BiO2 in I41/amd by r2SCAN+rVV10 => average DOS within approximately ±0.4 eV of the Fermi level 0.282 states/eV per atom, energy difference ΔE with respect to the fluorite structure -8.10 meV/atom